With PBEsol, we obtain for Cu2B2S3Se [Pc, no. 7] (+3% uniaxial strain along [100]) a strong-absorption edge at α = 10 × 10⁴ cm⁻¹ of 2.662 eV, a R(589 nm) of 31.38 %, a n(589 nm) of 3.546, a 589 nm extinction coefficient of 0.040, a n(193 nm) of 2.741 and a 193 nm extinction coefficient of 1.645.
With PBEsol, we obtain for Al7NSb6 [I-4m2, no. 119] a frequency of the lowest Γ-point optical mode (negative values denote imaginary frequencies) of -98.68 cm-1.